formula & space group & theory & volume per atom [A^3/atom] \\
\hline
Si6B7P7H36 & C2 & DFT (r2SCAN) & 48.7 \\
Mn2O(PO4) & P21/c & r2SCAN+U & 11.5 \\
Ti5Ge4 & Pnma & DFT (r2SCAN) & 16.0 \\
InGaS & P21/c & r2SCAN+rVV10 & 23.4 \\